With rVV10, we obtain for Mo4SSe4Te3 (Pm) a mean electron mass of 0.65 m_e.